Calculations on Ru at the Σ5 (210)[001] symmetric tilt grain boundary in fcc Rh (substituting for Rh 1.1 Å from the boundary plane, one solute atom per 0.81 nm²) with r2SCAN meta-GGA (remark: this method missed its lab check) yield a segregation energy relative to a substitutional site in bulk Rh (negative = favorable segregation) of -0.07 eV.